Calculations on the ionization equilibrium [Ag(C2H8N2)(H2O)2]⁺ ⇌ H⁺ + [Ag(C2H8N2)(OH)] + H2O in aqueous media (ligand, in any protonation state: ethylenediamine) with ωB97M-V/SMD//B3LYP-D4 with 12 explicit outer waters (remark: this method missed its lab check; the method's mean absolute error on like measurements is 1.6 log units) yield an acid dissociation exponent at 25 °C of 11.2 and a standard Gibbs free energy of reaction at 25 °C of 63.9 kJ/mol. Calculations on the aqueous equilibrium [Ru(C5H7O2)(H2O)4]⁺ ⇌ [Ru(C5H7O2)(OH)(H2O)3] + H⁺ (ligand, in any protonation state: acetylacetonate) with ωB97M-V/SMD//B3LYP-D4 with 12 explicit outer waters plus a DLPNO-CCSD(T) correction found without them (remark: the same calculation in ωB97M-V/SMD missed its lab check; the method's mean absolute error on like measurements is 1.9 log units) yield an acid dissociation exponent at 25 °C of 10.1. With ωB97M-V/SMD//B3LYP-D4 with 12 explicit outer waters, we obtain for the formation of neutral [Au(C2H7NO)(OH)] and H⁺ from the [Au(C2H7NO)(H2O)]⁺ cation in water (ligand, in any protonation state: ethanolamine) (remark: this method missed its lab check; the method's mean absolute error on like measurements is 1.6 log units) an acid dissociation exponent at 25 °C of 5.0 and a standard Gibbs free energy of reaction at 25 °C of 28.4 kJ/mol. With PBE0-D3(BJ)/SMD//B3LYP-D4 with no outer waters and a literature proton hydration energy, we obtain for the dissociation of [Sn(C6H5O7)(H2O)]⁻ into [Sn(C6H4O7)(H2O)]²⁻ and H⁺ in water (ligand, in any protonation state: citrate) (remark: the same calculation in ωB97M-V/SMD missed its lab check; the method's mean absolute error on like measurements is 4.1 log units) an acid dissociation exponent at 25 °C of 10.1. Calculations on [Ag(NO3)(H2O)3] = [Ag(NO3)(OH)(H2O)]⁻ + H2O + H⁺ in water (ligand, in any protonation state: nitrate) with ωB97M-V/SMD//B3LYP-D4 with 12 explicit outer waters (remark: this method missed its lab check; the method's mean absolute error on like measurements is 1.6 log units) yield an acid dissociation exponent at 25 °C of 12.4 and a standard Gibbs free energy of reaction at 25 °C of 70.9 kJ/mol. Calculations on the dissociation of [Ta(C2O4)(OH)4]⁻ into [TaO(C2O4)(OH)3]²⁻ and H⁺ in water (ligand, in any protonation state: oxalate) with ωB97M-V/SMD//B3LYP-D4 with no outer waters and a literature proton hydration energy (remark: this method missed its lab check; the method's mean absolute error on like measurements is 4.1 log units) yield an acid dissociation exponent at 25 °C of 5.9 and a standard Gibbs free energy of reaction at 25 °C of 33.8 kJ/mol. Calculations on the aqueous equilibrium [Ba(C2HO4)(H2O)7]⁺ + H2O ⇌ [Ba(C2O4)(H2O)8] + H⁺ (ligand, in any protonation state: oxalate) with ωB97M-V/SMD//B3LYP-D4 with 12 explicit outer waters (remark: this method missed its lab check; the method's mean absolute error on like measurements is 1.6 log units) yield an acid dissociation exponent at 25 °C of 4.1 and a standard Gibbs free energy of reaction at 25 °C of 23.3 kJ/mol. With DLPNO-CCSD(T)/CBS//B3LYP-D4 plus ωB97M-V/SMD solvation with no outer waters and a literature proton hydration energy, we obtain for the formation of neutral [Cd(H3SiO4)(OH)(H2O)4] and H⁺ from the [Cd(H3SiO4)(H2O)5]⁺ cation in water (ligand, in any protonation state: silicate) (remark: the same calculation in ωB97M-V/SMD missed its lab check; the method's mean absolute error on like measurements is 4.4 log units) an acid dissociation exponent at 25 °C of 12.7.